Simulation summary

Sc$_{2}$AlGaO$_{6}$ (space group R3) was studied in MACE-MPA-0+D3(BJ) (machine-learned potential), where its shear sound speed (polycrystalline) equals 4.461 km s⁻¹ and its θ$_{D}$ from elastic constants equals 681.0 K.
Li$_{8}$SeS$_{3}$ (space group Pm$\bar{3}$m) was studied in MACE-MPA-0 (machine-learned potential), where its shear sound speed (polycrystalline) equals 3.916 km s⁻¹ and its θ$_{D}$ from elastic constants equals 505.7 K.
Ru3Al2Si (space group P-3m1) was studied in PET-OMAD-S (machine-learned potential), where its shear sound speed (polycrystalline) equals 3.639 km s⁻¹ and its θ$_{D}$ from elastic constants equals 517.1 K.
Within GFN1-xTB (tight binding), Ag5Cl3Br2 (space group Immm) is found to have a shear sound speed (polycrystalline) of 1.200 km s⁻¹ and a θ$_{D}$ from elastic constants of 142.7 K.